Simulation summary

interstitial H near the interface in model 2 of a-SiO2 on a-InGaZnO4 (0.2 Å into the amorphous InGaZnO4 from interface 1, bonded to 1 O at charge +1, bonded to 1 In + 1 Zn at charge -1) was studied in r²SCAN (remark: one site in one model; shallow levels aren't counted; includes a wider rearrangement of the stack), where its thermodynamically stable charge state for all Fermi levels in the gap of amorphous InGaZnO4 equals 1 e.
Within r²SCAN, an O atom (bonded to 2 In and 2 Zn; 3.15 Å from the defect) at interstitial H (charge -1; as H on metal; nearest metals Zn at 1.6 Å, Zn at 1.9 Å, Zn at 2.6 Å, Ga at 2.8 Å and Zn at 3.2 Å) in amorphous In-Ga-Zn oxide (In:Ga:Zn = 1:1:2) (remark: such values missed their lab check; a learned potential made the glass; usually not the lowest form at this charge) is found to have a ¹⁷O quadrupolar coupling constant C_Q of -1.75 MHz and an electric field gradient asymmetry parameter of 0.57.
gaseous IrF(CO)3 (name: tricarbonylfluoroiridium) was studied in ωB97X-D3(BJ), where its largest ∠C–Ir–F equals 180 degrees.
Within r²SCAN+rVV10 on rescaled rev-vdW-DF2 geometries, inward diffusion of C at the stepped Mo(321) surface (1.8 C atoms/nm², from its most stable site on the surface to that up to 2.15 Å deep) is found to have a zero-point-exclusive overall barrier height of 1.89 eV.
Within r²SCAN-D4//ωB97X-D3(BJ), the electron-induced heterolytic cleavage SO2 → SO⁺ + O⁻ in the gas phase (remark: not checked against measurements) is found to have a thermochemical reaction threshold ΔE(0 K) of 14.51 eV.
Within r²SCAN-D4//ωB97X-D3(BJ), gaseous SeO(OH)2 (name: dihydroxooxoselenium) (remark: not checked against measurements) is found to have a vertical ionization energy of 10.71 eV, an IP_ad of 10.40 eV, an AEA to a weakly bound anionic complex of fragments of 1.91 eV and a vertical electron detachment energy of the weakly bound anionic fragment complex of 2.68 eV.
the aqueous Ge(OH)3-OSiH3 + HF reaction (Ge–O cleavage, SiGe oxide cluster model) (3 further explicit waters, etchant at 1 mol/L, associative path) was studied in r²SCAN-D4/SMD//B3LYP-D4 (remark: this method missed its lab check), where its relative Gibbs energy of the pre-reactive complex (25 °C, separated reactants as zero) equals 13.9 kJ/mol, its G_rel of the 1st TS (Ge–F formation with 2-fold H transfer, 25 °C, separated reactants as reference) equals 25.1 kJ/mol, its relative Gibbs energy of intermediate 1 (adduct, 25 °C, separated reactants = 0) equals 8.5 kJ/mol, its G_rel of intermediate 2 (adduct, 25 °C, reference: reactants at infinite separation) equals 14.9 kJ/mol, its G(TS3, Ge-O breaking) − ΣG(isolated reactants) at 25 °C equals 25.2 kJ/mol and its relative Gibbs energy of the post-reaction complex (25 °C, separated reactants as zero) equals 18.6 kJ/mol.
the gas-phase oxidative addition Rh(EtCp)(CO) + NH3 → RhH(EtCp)(NH2)(CO) was studied in r²SCAN-D4//ωB97X-D3(BJ) (remark: the same calculation in ωB97M-V missed its lab check on transition metals' reaction enthalpies), where its enthalpy of reaction at 298 K equals -78.2 kJ/mol.
an unsupported (101) nanosheet comprising 6 cationic layers of t-HfO2 (P42/nmc) (indexed on a 3.6 × 3.6 × 5.2 Å cell, bare, doped with 1 Ca for Hf and 1 O vacancy per 45 Å² cell, dopants in the second cation layer) was studied in one-shot HSE06 on r²SCAN+rVV10 orbitals and geometries (remark: not checked against measurements; the doped film is only metastable; the k-mesh can miss a band edge), where its ionisation energy at the face closer to the dopants equals 7.01 eV, its ionisation potential of the surface furthest from the dopants equals 7.91 eV, its χ (dopant-side surface) equals 1.53 eV, its EA (far face) equals 2.43 eV and its computed VBM–CBM gap (counting any surface states) equals 5.48 eV.
the F_O defect in amorphous InGaZnO4 (at an O site originally bonded to Zn at 1.96 Å, In at 2.03 Å, In at 2.08 Å) was studied in HSE06 (remark: a learned potential made the glass; not checked against measurements; one site in one model), where its energy change on filling the oxygen vacancy from ½F2 (charge 0 before and +1 after, Fermi level at the conduction band edge, negative if favourable) equals -3.72 eV and its energy change on filling the oxygen vacancy from ½F2 (charge +2 before and +1 after, Fermi level at the conduction band edge, negative if favourable) equals -3.89 eV.
the loss of H⁺ from [Ga(H3SiO4)(H2O)5]²⁺ to form [Ga(H3SiO4)(OH)(H2O)4]⁺ in aqueous solution (ligand, in any protonation state: silicate) was studied in DLPNO-CCSD(T)/CBS//B3LYP-D4 plus ωB97M-V/SMD solvation with no outer waters and a literature proton hydration energy (remark: the same calculation in ωB97M-V/SMD missed its lab check; the method's mean absolute error on like measurements is 4.4 log units), where its acid dissociation constant (pKa) at 25 °C equals -1.3.
gaseous SOI2 (name: diiodooxosulfur) was studied in ωB97M-V//ωB97X-D3(BJ), where its I(5p) character of the attached electron's orbital at the anion's equilibrium geometry equals 91 %, its S(3s) character of the attached electron's orbital at the anion's equilibrium geometry equals 5 % and its root-mean-square radius of the excess electron's orbital at the optimized anion geometry equals 3.0 Å.
O-vacancy defect near the interface of an amorphous Al2O3 film on amorphous InGa3Zn2O8 (3.9 Å into the amorphous InGa3Zn2O8 from interface 2, at a site bonded to 2 Ga + 1 Zn) was studied in HSE06 (remark: one site in one model; a metastable level; the glass itself may hold the carrier; this method missed its lab check), where its thermodynamic charge-state transition energy (+1/0) measured from the valence band top of amorphous InGa3Zn2O8 equals 1.96 eV, its (+1/0) charge transition level below the CBM of amorphous InGa3Zn2O8 equals 0.90 eV, its thermodynamic charge-state transition energy (+1/0) measured from the valence band top of amorphous Al2O3 equals 1.56 eV and its (+1/0) charge transition level below the CBM of amorphous Al2O3 equals 3.87 eV.
Within r²SCAN, Be_Ga at the As core of the 90° Shockley partial dislocation in AsGa in F-43m, No. 216 (Burgers vector 1/6⟨112⟩, line along ⟨110⟩, glide plane (111), core structure: glide set, with the double-period reconstruction, one defect per 16.0 Å of line) (remark: this method missed its lab check in Si; includes the potential of a charged line, which depends on the cell) is found to have a binding energy to the dislocation (positive = attractive) at a Fermi level 0.2 eV above the VBM of 0.39 eV and a binding energy to the dislocation (positive = attractive) at a Fermi level 0.82 eV above the VBM of 0.39 eV.
Within r²SCAN, an isolated [100] nanowire with a diameter of 0.95 nm, made of Si2Ti in Fddd, No. 70 (with a the shortest axis and c the longest, 24 atoms per repeat, as Ti8Si16, 300 K, current along the wire) (remark: not checked against measurements; partly reconstructed from the ideal cut; magnetic here, unlike the bulk, perhaps spuriously; functionals differ widely on its moments; its moments gain little, and may vanish with more k-points) is found to have a ballistic conductance of 2.41 G₀, a specific ballistic conductance Gb/A of 0.266 ×10¹⁵ S/m², a ratio of ballistic conductance per cross-sectional area to that of the bulk of 0.398, a ratio of electrical conductivity to that of the bulk for a common constant relaxation time of 0.130 and a majority-spin fraction of the ballistic conductance of 57 %.
Within one-shot HSE06 on r²SCAN+rVV10 orbitals and geometries, an unsupported (-111) nanosheet comprising 6 cationic layers of m-ZrO2 (P21/c) (bare, doped with 2 N for O and 1 O vacancy per 44 Å² cell, dopants in the second cation layer) (remark: not checked against measurements) is found to have a nitrogen doping energy ΔE for film + NH3 → doped film + H2O of 2.828 eV per N.
Within HSE06, a threefold-coordinated Si atom with one dangling bond and three C neighbours, near the interface between SiO2 and 4H-SiC(1-100) (0.3 Å into the 4H-SiC from interface 1) (remark: one site in one model) is found to have a net spin moment, q = +1 of 0.00 μB, a length of the shortest bond formed by the Si atom, with C, charge state +1 of 1.799 Å and an atomic charge of Si in the intrinsic atomic orbital basis, charge state +1 of 1.21 e.
Within ωB97M-V//ωB97X-D3(BJ), gaseous ZnF2 (name: zinc difluoride) (remark: not checked against measurements) is found to have an IP_ad of 13.65 eV, an EA_vert of 0.22 eV, an EA_adiab of 0.90 eV and an anion vertical detachment energy of 2.12 eV.
Li2BaSi in Pmmn (r2SCAN structure, axes a < c < b) was studied in PBEsol + Boltzmann transport with a constant mean free path (remark: not checked against measurements), where its transverse Lorentz-force magnetoresistance Δρ/ρ (mean over three axes, B × MFP = 100 T nm) equals 1.6 %, its transverse Lorentz-force magnetoresistance Δρ/ρ (mean over three axes, B × MFP = 1000 T nm) equals 71 %, its orbital LMR at B × MFP = 100 T nm (mean of three axes) equals 0.47 % and its orbital LMR at B × MFP = 1000 T nm (mean of three axes) equals 6.3 %.
A Ga atom (bonded to 4 O; 3.84 Å from the defect) at interstitial H (charge -1; as a hydroxyl; nearest metals Ga at 2.4 Å, Ga at 2.4 Å, Ga at 2.8 Å, Ga at 3.0 Å and Ga at 3.3 Å) in am-Ga2O3 was studied in HSE06 on r²SCAN geometries (remark: such values missed their lab check; a learned potential made the glass; metals trap two of the electrons, and in HSE06 such forms are almost never as stable as charge +1; includes a lasting rearrangement of the glass), where its ⁷¹Ga NMR quadrupolar coupling parameter C_Q equals 21.6 MHz.
The complex formed by substitutional carbon and a fluorine interstitial in diamond cubic Si in Fd-3m, No. 227 (charge +1, C1 but nearly Cs symmetry) was studied in HSE06 at r²SCAN's lattice, where its average distance between the defect F and its 2 neighbouring Si atoms in a supercell of 64 lattice sites sampled at a single k-point equals 1.760 Å and its average distance between the defect C and its 2 neighbouring Si atoms in a supercell of 64 lattice sites sampled at a single k-point equals 1.967 Å.
Within B3LYP-D4/C-PCM, the first saddle point on the reaction path for Ge–O bond rupture by NH3 in water-solvated Ge(OH)3-OGe(OH)3 (cluster model for GeO2) (3 further explicit waters, etchant at 1 mol/L, associative path; at this point: Ge-N forms) is found to have a length of the Ge–O bond to the leaving group of 1.774 Å, an absolute value of the imaginary frequency of 146 cm⁻¹, a length of the partially formed Ge-N bond of 2.818 Å and an angle between the incoming and leaving groups at the reaction center of 79 degrees.
Within r²SCAN + harmonic transition-state theory, a C dangling bond (backed by three Si) near the interface of Al2O3 on 4H-SiC(0001) (0.9 Å into the 4H-SiC from interface 2, the C face, (000-1), of 4H-SiC against Al2O3, total charge +1, reaction: among the atoms of C-H + H in a bond of the channel, a step that breaks C-Si, C-H and Al-H and forms C-H and C-Al) (remark: one path at one site in one model; a more direct path may be much lower; the products have a lower arrangement; only H's modes are counted; no tunnelling; the same calculation in HSE06 missed its lab check) is found to have a kH/kD for the reverse reaction at 125 °C of 3.2 and a kH/kD for the reverse reaction at 400 °C of 2.1.
Within a collision-limit estimate on r²SCAN-D4//PBE0-D3(BJ), the gas-phase reaction FeCpCl(CO)2 → FeCl(CO)2 + Cp (remark: not checked against measurements; a ground state's spin is unsure) is found to have a log10 of the upper-bound first-order rate constant (s⁻¹) in the high-pressure limit at 200 °C of -11.1, a log10 of the upper-bound first-order rate constant (s⁻¹) in the high-pressure limit at 300 °C of -5.4 and a log10 of the upper-bound first-order rate constant (s⁻¹) in the high-pressure limit at 400 °C of -1.3.
Within scalar-relativistic r²SCAN, a single gas-phase pair of neutral O and W atoms (lowest electronic state found, classical scattering by the repulsive part of the potential, O striking W at rest, by laboratory energy) (remark: not checked against measurements) is found to have a nuclear stopping cross-section εn at an incident energy of 109 eV of 43.5 eV Å², a nuclear stopping cross-section εn at an incident energy of 326 eV of 82.8 eV Å², a nuclear stopping cross-section εn at an incident energy of 1087 eV of 146 eV Å² and a nuclear stopping cross-section εn at an incident energy of 3261 eV of 214 eV Å².
B2 CaTl (r2SCAN structure) was studied in r²SCAN + Boltzmann transport with a constant mean free path (remark: not checked against measurements), where its transverse Lorentz-force magnetoresistance Δρ/ρ (mean over three axes, B × MFP = 100 T nm) equals 1.4 %, its transverse Lorentz-force magnetoresistance Δρ/ρ (mean over three axes, B × MFP = 1000 T nm) equals 28 %, its orbital LMR at B × MFP = 100 T nm (mean of three axes) equals 0.20 % and its orbital LMR at B × MFP = 1000 T nm (mean of three axes) equals 3.0 %.
Within r²SCAN, a germanium dopant on an aluminum site in α-Al2O3 (charge -1) is found to have a distance between Ge and its 3 nearest O neighbours of 2.07 Å, a Ge–O stretching force constant for the 3 nearest O neighbors of 3.8 eV/Å², a distance from Ge to each of its 4th through 6th closest O neighbors of 2.29 Å and a radial spring constant between germanium and the 4th to 6th closest oxygen atoms of 0.8 eV/Å².
Within r²SCAN, polar orthorhombic (Pca21) ZrO2 with Y on 6.25% of the cation sites and Ta on 6.25% of the cation sites ((001) film at +2% biaxial strain, one quasi-random Zr28Y2Ta2O64 cell) (remark: not checked against measurements) is found to have a cell length a of 5.396 Å, a unit-cell parameter b of 5.181 Å and a c-axis length of 5.053 Å.
Within r²SCAN+rVV10, the reaction Sr* + 2 F* + 2 CH4(g) → Sr vacancy + Sr(CH3)2(g) + 2 HF(g) at a top Sr atom (originally bonded to 7 F) on SrF2(111) (1.29 nm² cell) (remark: this method missed its lab check on which materials etch) is found to have an overall reaction energy per atom removed of 12.45 eV.
the fifth intermediate in the aqueous cleavage of the Si-N bond of Si(NH2)2F-NHSiH3 (a cluster model of silicon nitride) by H2SO4 (3 further explicit waters, etchant at 1 mol/L, its parts already together, associative path; at this point: adduct) was studied in ωB97M-V/SMD//B3LYP-D4, where its Si-N Wiberg bond order (bond to the leaving group) equals 0.69, its central Si atomic charge (IAO) equals 1.80 e and its IAO charge on the leaving N equals -1.20 e.
The reaction WF6 → WF5* + F* at a full inhibitor layer of aniline (bound by aniline → C6H6N* + ½ H2; 4.5 per nm²) on bare TiN(100) surface (1.78 nm² cell) was studied in optB88-vdW//r²SCAN+rVV10 (remark: not checked against measurements; from a constrained structure, not a true saddle; the top may be a constrained point on the way into the layer), where its transition-state energy relative to the separated reactants equals 0.72 eV and its shift of the transition-state energy by the inhibitor, inhibited less uninhibited surface, each at its best site equals 3.37 eV.
adsorbed Co(CH2CHCH2)(CO) on Co/Si-terminated CoSi2(110) was studied in RPBE//rev-vdW-DF2 (remark: the same calculation in rev-vdW-DF2 missed its lab check), where its ΔE_form (ref. Co(s), CH4(g), H2O(g), H2(g)) equals 4.78 eV.